Simulation summary

optB88-vdW//rev-vdW-DF2 gives the reaction Mo(CH2CHCH2)Cp(CO)2* + O* → Mo(CH2CHCH2)(CO)2* + cyclo[CH(O)CHCHCHCH]* on Mo(321) (remark: the same calculation in rev-vdW-DF2 missed its lab check; an adsorbate's ring lies on the surface, and has nearly left its metal; the barrier may be far too high, as the path may not begin at the reactant's lowest pose; only an estimate, as no saddle converged) a transition-state energy relative to the separately adsorbed reactants of 2.43 eV. RPBE//rev-vdW-DF2 predicts that cyclo[C(O)CCH₂CHCCCH₂CH₂]_ad + O_ad → cyclo[C(O)CCHCHCCCH₂CH₂]_ad + OH_ad on the (100) surface of Ir has a transition-state energy relative to the separately adsorbed reactants of 1.41 eV. optB88-vdW//rev-vdW-DF2 gives Al(C₂H₅)₃Cl* + NiCl* -> Al(C₂H₅)₂Cl* + Ni(C₂H₅)Cl* on Al-terminated NiAl (100) (remark: the same calculation in rev-vdW-DF2 missed its lab check; the saddle is only one stage's, and another may be higher; DFT didn't follow the whole path) a transition-state energy relative to the separately adsorbed reactants of 0.62 eV. rev-vdW-DF2 predicts that the reaction TaCp2* + H* → Ta(Cp)* + CpH* on Si-terminated TaSi2(10-12) (remark: this method missed its lab check; the saddle is only one stage's, and another may be higher; the barrier may be far too high, as the path may not begin at the reactant's lowest pose; DFT didn't follow the whole path) has a transition-state energy relative to the separately adsorbed reactants of 1.05 eV.